First-principles data

crystal  space group  case  method  remark  result
AlRhRuHf  F$\bar{4}$3m, no. 216  -  LAK  -  volume per atom 15.6 Å³/atom
Sn$_{4}$CuPd$_{2}$  R$\bar{3}$m, no. 166  +1.6% biaxial strain in the (10-10) plane  N12  -  near-Fermi-level density of states (DOS, window half-width ≈ 0.2 eV) 0.378 states/eV per atom; E$_{strain}$ 3.019 meV per atom; ⟨σ$_{∥}$⟩ (tension positive) 1.556 GPa
GaAl$_{2}$Zr  I4/mmm, no. 139  -  PBEsol  -  volume per atom 17.2 Å³/atom
Sc$_{2}$CuAgS$_{4}$  I$\bar{4}$2m, no. 121  -  r²SCAN  -  E$_{f}$ -1.34 eV/atom
CuTiZr$_{2}$  P4/mmm, no. 123  -  r²SCAN  -  a-axis lattice constant 3.098 Å; c 7.806 Å; volumetric mass density 6.515 g/cc; mean NN distance 2.893 Å; shortest Cu nearest-neighbour distance 2.852 Å; d$_{max}$ from Cu to its first coordination shell 3.098 Å
ZnCd$_{2}$CaS$_{4}$  R3m, no. 160  -  LDA  -  volume per atom 24.0 Å³/atom
TiZrS$_{6}$  Pm, no. 6  -  SCAN+rVV10  -  calculated energy band gap 0.88 eV
GaV$_{6}$Sb  Pm$\bar{3}$, no. 200  -  PBEsol+DMFT  -  largest long-lived d-shell local moment in the paramagnetic state 0.362 Bohr magnetons; largest instantaneous d-shell moment m$_{inst}$ 1.925 Bohr magnetons; quasiparticle mass renormalization 1.372
BiAg$_{2}$NaCl$_{6}$  R3, no. 146  -  PBEsol  doubtful  hole effective mass (harmonic mean over directions) 1.514 mₑ
GaCoGe  F$\bar{4}$3m, no. 216  -  r²SCAN  -  electron-phonon interaction constant lambda 0.849; mean free path of electrons at room temperature 3.704 nm
PbSr$_{2}$Se$_{3}$  P$\bar{3}$m1, no. 164  -  vdW-DF3-opt1  -  volume per atom 29.3 Å³/atom
Ga$_{2}$CdO$_{4}$  P$\bar{4}$2m, no. 111  -  B3LYP  -  volume per atom 14.6 Å³/atom
In5NP2As2  R3m  -0.8% biaxial strain in the (0001) plane  r2SCAN50  -  calculated energy band gap 1.39 eV
CdAgSeF  P4/nmm, no. 129  on the lattice of AgPbSeF  LDA  -  near-Fermi-level density of states (DOS, window half-width ≈ 0.2 eV) 0.175 states/eV per atom
Si$_{5}$C  P$\bar{6}$m2, no. 187  -  r²SCAN  -  volume per atom 16.7 Å³/atom
Zr4GaC2P  P-6m2  -  r²SCAN  -  volume per atom 16.4 Å³/atom
Zn$_{2}$AgAu$_{2}$Sr  P$\bar{3}$m1, no. 164  -  HSEsol  -  near-Fermi-level density of states (DOS, window half-width ≈ 0.2 eV) 0.365 states/eV per atom
Cd2MnS3  P63mc  +2% biaxial strain in the (11-20) plane  WC  not the ground state  largest atomic spin magnetic moment 4.555 Bohr magnetons
CdCa$_{4}$Ba  P4/mmm, no. 123  +1.5% biaxial strain in the (001) plane  HSEsol  without LO-TO splitting  ω$_{max}$(Γ) 171 1/cm
NiCaC$_{2}$  Amm2, no. 38  -  HSE06  doubtful  calculated energy band gap 0.33 eV
NbHf$_{3}$C$_{4}$  Cmmm, no. 65  -  HSE06  -  calculated energy band gap 0.00 eV
SnMnZn  P4/nmm, no. 129  on the lattice of MgMnSn  PBEsol+SOC  -  near-Fermi-level density of states (DOS, window half-width ≈ 0.2 eV) 0.751 states/eV per atom; largest atomic spin magnetic moment 3.529 Bohr magnetons; maximum magnitude of the site-projected orbital moment 0.019 Bohr magnetons
KAlSbH  R3m  -2% biaxial strain in the (0001) plane  PBEsol  without LO-TO splitting  ω$_{max}$(Γ) 1547 1/cm
Be$_{4}$CsP$_{3}$  P4/mmm, no. 123  -  r²SCAN  -  lowest zone-center optical phonon frequency (negative if imaginary) 75.86 1/cm; Tr(κ$_{L}$)/3 at room temperature 9.725 W/mK; basal-plane (⊥ c) lattice thermal conductivity at room temperature 12.94 W/mK; lattice thermal conductivity in the c direction at room temperature 3.294 W/mK; lattice thermal conductivity (κ$_{xx}$ + κ$_{yy}$ + κ$_{zz}$)/3 at room temperature with one isotope per element 9.725 W/mK